First-principles data

Compound	System	Method	Remark	Core-level Ga 2p binding-energy shift (relative to its element's mean in the defect-free film) [eV]
amorphous gallium zinc oxide with an atomic Ga:Zn ratio of 1:1	Ga atom (neighbours O at 1.80, 1.85 and 1.87 Å; H at 1.57 Å; nearest metal Zn at 3.00 Å; 1.57 Å from the defect) at an O vacancy holding two H (charge 0; as two H on metals; the missing O was bonded to 2 Ga and 1 Zn; nearest metals Ga at 1.7 Å, Ga at 2.0 Å, Zn at 2.4 Å, Zn at 3.0 Å and Zn at 3.3 Å)	HSE06 ΔSCF on r²SCAN geometries	not checked against measurements; a learned potential made the glass	-0.64